{"compound": "Ge", "space_group": "Fd-3m", "system": "Co on Ge's site at the perfect screw dislocation, Burgers vector 1/2⟨110⟩, line along ⟨110⟩, core structure: glide set, reconstructed with a double period, one defect per 16.1 Å of line", "method": "r2SCAN", "shortest interatomic distance to Co at the core in charge state -1 [angstrom]": 2.34, "Löwdin charge on Co at the dislocation core in charge state -1 [e]": 0.68, "Hirshfeld-projected atomic moment of cobalt at the dislocation core for defect charge -1 [μB]": 1.66, "core-centre distance of the minimum-energy site, charge -1 [angstrom]": 2.9, "ΔV/V (Voronoi) of its most favorable site in the clean core (q = -1) [%]": 5.4}
{"compound": "interstitial Co atom in sp²-bonded a-BN", "system": "in the +2 charge state, mean over the most stable site of each cell", "method": "r2SCAN", "remark": "this method missed its lab check; the glass is a bond-switching model", "nearest-neighbor distance of Co [angstrom]": 1.92}